Simulation summary

The F_C–Ge_Si complex in 4H-carborundum (4H polytype, charge -1, on the C site with 4 Si at 1.88 to 1.90 Å and the Si site with 4 C at 1.88 to 1.89 Å) was studied in r²SCAN (remark: such values missed their lab check; the frozen core may make Si's shifts 10 to 20% too large), where its Si 2p XPS binding energy shift from the pristine host (initial-state approximation, one atom 3.6 Å away from the defect center) equals -0.38 eV, its Si 2p XPS binding energy shift from the pristine host (initial-state approximation, one atom 4.1 Å away from the defect center) equals -0.28 eV and its Si 2p XPS binding energy shift from the pristine host (initial-state approximation, one atom 5.0 Å away from the defect center) equals -0.43 eV.

The N_O–N_O complex in zircon-type ZrSiO4 (charge 0) was studied in r²SCAN (remark: such values missed their lab check), where its Si 2p XPS binding energy shift from the pristine host (initial-state approximation, one atom 2.1 Å away from the defect center) equals -0.21 eV, its Si 2p XPS binding energy shift from the pristine host (initial-state approximation, one atom 2.2 Å away from the defect center) equals -0.28 eV, its O 1s XPS binding energy shift from the pristine host (initial-state approximation, one atom 2.5 Å away from the defect center) equals -0.33 eV, its O 1s XPS binding energy shift from the pristine host (initial-state approximation, one atom 2.6 Å away from the defect center) equals -0.23 eV, its initial-state O 1s core-level binding-energy shift relative to the perfect crystal (single atom 2.8 Å from the defect center, lower value of the 2 inequivalent sites at that distance) equals -0.17 eV and its initial-state chemical shift of the oxygen 1s binding energy, referenced to the perfect lattice, for the atom with the higher value of 2 distinct kinds lying 2.8 Å from the centre of the defect equals -0.08 eV.